Simulation summary

reaction Mo((CH3)3CN)2(N(CH3)2)2* → Mo((CH3)3CN)2(CH3NCH2)(N(CH3)2)* + H* on Mo(110) precovered with 9.1 NH per nm², 1.75 nm² of surface per periodic cell | rev-vdW-DF2 (remark: this method missed its lab check on clean surfaces' barriers; the layer rearranges into a higher form than its reference, and a lower one may exist) | transition-state energy relative to the gas-phase reactant -0.23 eV
the reaction Rh(acac)(CO)2* → Rh(acac)(CO)* + CO* on Rh(111) precovered with 10.2 O per nm², 1.57 nm² cell, acac: acetylacetonate | rev-vdW-DF2 (remark: this method missed its lab check on clean surfaces' barriers; any barrier to entering the layer is left out; DFT didn't follow the whole path) | transition-state energy relative to the gas-phase reactant -0.76 eV
reaction Ru(tmm)(CO)3* → Ru(CO)3* + tmm* on Ru(0001) precovered with 3.8 NH per nm², 1.59 nm² cell, tmm: trimethylenemethane | rev-vdW-DF2 (remark: this method missed its lab check on clean surfaces' barriers; the barrier may be too high, as the path starts above the reactants' lowest state; DFT didn't follow the whole path) | transition-state energy relative to the gas-phase reactant -2.02 eV
CH3CH(CH3)OH* → CH3C(CH3)OH* + H* on Ir(111) already carrying 11.6 × 10¹⁴ F adatoms/cm², 1.03 nm² of surface per periodic cell | rev-vdW-DF2 (remark: this method missed its lab check on clean surfaces' barriers; the barrier may be too low, as DFT didn't follow the whole path; any barrier to entering the layer is left out) | transition-state energy relative to the gas-phase reactant -1.69 eV